Calculated properties

ruthenium monosilicide (space group Pm-3m, no. 221), Pt dissolved, chemical-potential range limited by precipitation of the pure elements or by vacancies forming spontaneously, without other compounds as competing phases by r²SCAN (remark: this method missed its lab check; may not be converged with the cell's size; this route is in doubt) => equilibrium activation energy of diffusion by Ru vacancies, from its most stable site (Ru-rich) 4.58 eV, equilibrium activation energy of diffusion by Ru vacancies, from its most stable site (Si-rich) 4.32 eV